DFT results

Task: estimate the HSE06 result for monoclinic ordered Hg₀.₅Cd₀.₅Te₀.₂S₀.₈ (P2₁).
Answer: computed electronic band gap 1.08 eV

Task: estimate the HSE06 result for tetragonal Zr₂HfGeO₈ (I4̄2m).
Answer: computed electronic band gap 5.83 eV